DFT results

a free-standing (-111) film of 6 cation layers cut from monoclinic (P21/c) ZrO2, with 2 H2O taken up on each face, doped with 1 Al for Zr and 1 interstitial H per 44 Å² cell, dopants in the middle layers by r2SCAN+rVV10 (remark: not checked against measurements; sensitive to the arrangement of H) => absolute value of the change in the vacuum potential jump on dopant incorporation 0.25 eV